First-principles data

Q: What does DFT-PBE give for AlLiPCl [No. 186]?
A: The DOS near EF (about ±0.2 eV) is 0.407 states/eV per atom.

Task: estimate the DFT (r2SCAN) result for a 2D sheet of AlCl3.
Answer: theoretical band gap 6.3 eV

Q: What does r²SCAN+D3(BJ) give for SbB5P6 [No. 38] (remark: doubtful: it includes the strain energy of another functional's geometry)?
A: The formation enthalpy is 0.4 eV atom⁻¹.

Task: estimate the DFT-PBEsol result for AuTe2I [Pmma] (-2% biaxial strain in the (001) plane).
Answer: d_max from I to its first coordination shell 3.998 angstrom and ε⊥ (normal to the (001) plane) 2.207 %